Computed values

r²SCAN with HSE06's shift gives a-Se0.43S0.39As0.18 (remark: a learned potential made the glass) a refractive index at a wavelength of 1550 nm of 2.497.